DFT results

Crystal & System & Functional & Remark & Result \\
\hline
interstitial H near the interface of amorphous Al2O3 on amorphous InGaZn4O7 & 4.5 Å into the amorphous Al2O3 from interface 1, bonded to 1 O at charge +1, bonded to 2 Al at charge -1 & r²SCAN & one site in one model; a metastable level in HSE06; the same calculation in HSE06 missed its lab check & (0/-1) charge transition level above the a-InGaZn4O7 VBM 1.04 eV \\
an O vacancy near the interface of amorphous HfO2 on amorphous InGaZn4O7 & 5.1 Å into the amorphous InGaZn4O7 from interface 2, at a site bonded to 2 Ga + 2 Zn & TASK & one site in one model; the glass itself may hold the carrier; the defect moves or rebonds away from this site; a lower structure may be missing; the same calculation in HSE06 missed its lab check & (+2/0) charge transition level above the a-InGaZn4O7 VBM 2.20 eV \\